Simulation summary

TmRbO<sub>2</sub> (#166) (at a temperature of 300 K) was studied in DFT-r2SCAN, where its frequency ω at which the normalized cumulative κ<sub>L</sub> reaches 50% equals 87 cm⁻¹ and its frequency ω at which the normalized cumulative κ<sub>L</sub> reaches 90% equals 156 cm⁻¹.
P-type carriers in Zr<sub>7</sub>Ba<sub>2</sub>O<sub>16</sub> (#148) was studied in r²SCAN with spin–orbit coupling, where its Seebeck coefficient at 900 K and a carrier concentration of 1e+18 cm⁻³ equals 812 μV K⁻¹, its Seebeck coefficient at 900 K and a carrier concentration of 1e+19 cm⁻³ equals 613 μV K⁻¹, its Seebeck coefficient at 900 K and a carrier concentration of 1e+20 cm⁻³ equals 416 μV K⁻¹ and its Seebeck coefficient at 900 K and a carrier concentration of 1e+21 cm⁻³ equals 225 μV K⁻¹.
Within DFT-r2SCAN, Na2ZrSi4O11 (C2/c) is found to have an E<sub>hull</sub> of 0.0 meV per atom, a cohesive energy of the solid of 6.22 eV per atom and a theoretical density of 2.99 g/cc. When Na2ZrSi4O11 (C2/c) is measured, the density is 2.97 g/cm³ (vlasovite).
Within HSE06 with spin–orbit coupling, n-type carriers in AlLiSi (#216) is found to have a maximum S²σ/τ at 300 K of 7.7 ×10¹⁰ W/(m K² s), a maximum S²σ/τ at 600 K of 21 ×10¹⁰ W/(m K² s) and a maximum S²σ/τ at 900 K of 43 ×10¹⁰ W/(m K² s).
Within DFT-HSE06, ferroelectric RbH2PO4 (Fdd2) is found to have an electronic contribution to the dielectric constant of 2.20, an index of refraction (n) of 1.48, a Δn of 0.032, a sub-bandgap reflectance of 0.038 and an electronic contribution to the polarizability of 7.24 Å³ per formula unit. Experimentally, RbH2PO4 (I-42d) has a refractive index of 1.5078 (at 589 nm, in the basal plane).
Within r²SCAN and r²SCAN+rVV10, cesium tetraphenylborate (C<sub>24</sub>H<sub>20</sub>BCs) (#121) (remark: signs depend on the cell's orientation) is found to have a purely electronic Pockels coefficient r41 of -0.35 pm/V and a purely electronic Pockels coefficient r63 of -0.34 pm/V.
Within r²SCAN with spin–orbit coupling, holes in Cu2BeGeS4 (I-42m) (remark: The undoped crystal's own electrons and holes change the coefficient by 10 μV/K or more up to 10¹⁸ per cm³ at 600 K and up to 10¹⁹ at 900 K, and the second set's often at heavier doping and lower temperature too. Those values, of which some even have their sign reversed, hang on the gap, and on giving electrons and holes the same relaxation time. r2SCAN usually makes a gap too narrow. HSE06 gives these bands a gap of 1.53 eV) is found to have a Seebeck coefficient at 600 K and a carrier concentration of 1e+18 cm⁻³ of 607 μV K⁻¹, a Seebeck coefficient at 600 K and a carrier concentration of 1e+19 cm⁻³ of 449 μV K⁻¹, a Seebeck coefficient at 600 K and a carrier concentration of 1e+20 cm⁻³ of 258 μV K⁻¹ and a Seebeck coefficient at 600 K and a carrier concentration of 1e+21 cm⁻³ of 114 μV K⁻¹.
Within r²SCAN+U, V2O3 (P-1) (at 300 K) is found to have a grain-interior phonon thermal conductivity parallel to a at 100 nm grain size of 13 W m⁻¹ K⁻¹, a b-axis lattice thermal conductivity of a single 100 nm grain of 8.2 W m⁻¹ K⁻¹ and an intragranular κ<sub>lat</sub> along the c axis (grain size 100 nm) of 7.8 W m⁻¹ K⁻¹.